DFT results

Q: What does r2SCAN + T-matrix and Boltzmann transport give for Sr on the Si site in 4H-SiC (space group P63mc) (4H phase, silicon k position, q = -2, 1×10²⁶ defects/m³, orientation-averaged, no scattering by free electrons or holes) (remark: this method missed its lab check on dopants that give free carriers; the defect's scattering is probably a little low; may not be converged in the phonon mesh)?
A: The kL (T = 200 K) is 207 W/m·K, the kL (T = 400 K) is 113 W/m·K and the kL (T = 600 K) is 82.1 W/m·K.